Computed values

Formula; Symmetry; System; Method; Result
orthorhombic Ag₉InSnBi; Amm2, No. 38; +0.75% uniaxial strain along [100]; MACE-MPA-0 (machine-learned potential); "strain energy E_s 0.097 meV/atom; uniaxial normal stress (compression negative) 0.211 GPa"
AlBN2; P3m1; +3% biaxial strain in the (0001) plane; GW (G0W0@LDA); calculated E_g^dir 6.167 eV